First-principles data

Q: What does RPBE on r²SCAN+rVV10 geometries give for a shorted capacitor of wurtzite Al0.67Sc0.33N (0001) between Pt(111) electrodes (8 cation planes thick, ordered alloy with zigzag chains of the rarer cation, fcc Pt strained to fit the film, single domain, with 1/3 F added for each outermost cation at its top interface) (remark: not checked against measurements; an interface reacted)?
A: The difference between the polarities in the two interfaces' mean electron barrier (polarized up minus down) is -0.74 eV and the energy difference between the polarities (polarized up minus down) is 0.09 J/m².

Q: What does PBEsol on r²SCAN+rVV10 geometries give for a shorted capacitor of polar (Pca21) ZrO2 (001) on Ti-ended TiN(111) and under Mo(110) (8 cation planes thick, rock-salt TiN and bcc Mo strained to fit the film, abrupt single-domain model, polarization counted from cubic fluorite) (remark: not checked against measurements; a band edge is near the Fermi level in r2SCAN+rVV10, so carriers may spill into the film; electrons in the film probably pin an interface's barrier)?
A: The difference between the polarities in the two interfaces' mean electron barrier (polarized up minus down) is 0.34 eV.